First-principles data

| crystal | system | method | remark | energy of the transition state relative to the gas-phase reactant [eV] |
|---|---|---|---|---|
| CH3OH* dissociation to CH2OH* + H* on CH2CHCHCH2/Ru(0001) with 2.0 CH2CHCHCH2 species/nm² | surface cell area 1.02 nm² | rev-vdW-DF2 | this method missed its lab check on clean surfaces' barriers; any barrier to entering the layer is left out | 0.14 |
| the reaction H2O* → OH* + H* on Mo(110) precovered with 2.3 (EtCp) per nm² | 1.75 nm² cell | r²SCAN+rVV10//rev-vdW-DF2 | the same calculation in rev-vdW-DF2 missed its lab check on clean surfaces' barriers; any barrier to entering the layer is left out | -0.26 |